- low-cristobalite SiO2(101) with 4.9 single silanol groups per square nanometre, reaction O-MoCl4* + AlMe3 → O-MoMeCl3* + AlMe2Cl (ligand swap with a co-reactant; following O-H* + MoCl5 → O-MoCl4* + HCl; the grafted Mo is bonded to one O of the surface), surface supercell of 1.63 nm²: r2SCAN+rVV10 (remark: not checked against measurements) adsorption energy before reaction (negative if bound) -0.93 eV, reaction energy (from the separated reactants to the separated products) -0.77 eV, reaction energy (from the separated reactants to the adsorbed products, before desorption) -1.03 eV, desorption energy of the gaseous product 0.26 eV
- amorphous InGaZnO4 cooled from the melt at 3 K/ps, O atom (neighbours Ga at 1.80 Å (which has 3 O), In at 2.16 Å (5 O), In at 2.18 Å (6 O); 2.92 Å from the defect) at an O vacancy (charge +1; the missing O was bonded to 2 In and 1 Ga; nearest metals Ga at 1.7 Å, In at 1.9 Å, In at 2.4 Å, Zn at 3.2 Å and Zn at 3.3 Å): LAK on r2SCAN geometries (remark: not checked against measurements; a learned potential made the glass; this form is never the stable one in HSE06) isotropic ¹⁷O hyperfine coupling -40.1 MHz, principal ¹⁷O hyperfine value (smallest in size) -27.8 MHz, principal ¹⁷O hyperfine value (middle in size) -27.9 MHz, principal ¹⁷O hyperfine value (largest in size) -64.5 MHz
- adsorbate-free Ru (0001) facet, Cl atom (in AlCl2; bonded to Al) of reacted AlCl3 (split into AlCl2 (on Ru) and Cl (on Ru)), at a coverage of 0.99/nm²: RPBE ΔSCF on r2SCAN+rVV10 geometries (remark: not checked against measurements; other products may be lower) core-level Cl 2p3/2 binding-energy shift (relative to Cl bonded to Al in gaseous AlCl3, after adding the adsorbate-free surface's work function) -3.07 eV
- dissociation of adsorbed MoCl5 into adsorbed MoCl4 and Cl on NH-precovered Mo(110) (5.3 NH per nm²), A = 1.12 nm²: RPBE//rev-vdW-DF2 (remark: the layer rearranges into a higher form than its reference, and a lower one may exist; an adsorbed state may be short-lived; it may split as it lands; further bonds break past the saddle) activation barrier from the adsorbed reactant 0.11 eV
- monoclinic HfO2 (P21/c), interstitial H next to interstitial N, charge -1, spin 1/2, about C1 symmetry, nucleus: Hf with 7 O at 2.05 to 2.33 Å and 1 N at 2.28 Å, 2.28 Å from the atom with the most spin: PBEsol on HSE06 geometries (remark: this charge is never the stable one; the isotropic part lacks core polarization) isotropic ¹⁷⁷Hf hyperfine coupling a -12.3 MHz, axial ¹⁷⁷Hf hyperfine coupling b (A∥ = a + 2b) 2.28 MHz
- Cl-terminated Si(100)-(2×1) (one Cl per dimer atom), Al atom (in C4H10Al; bonded to 2 C, and to Cl of the surface) of reacted AlEt3 (split into C4H10AlCl (with Cl from the slab, with no bond to the surface) and C2H5 (on Si)), at a coverage of 0.85/nm²: r2SCAN ΔSCF on r2SCAN+rVV10 geometries (remark: not checked against measurements; other products may be lower) core-level Al 2p3/2 binding-energy shift (relative to Al bonded to 3 C in gaseous AlEt3) -0.12 eV, initial-state part of the Al 2p3/2 shift (relative to Al bonded to 3 C in gaseous AlEt3) 1.07 eV, final-state (screening) part of the Al 2p3/2 shift (relative to Al bonded to 3 C in gaseous AlEt3) -1.19 eV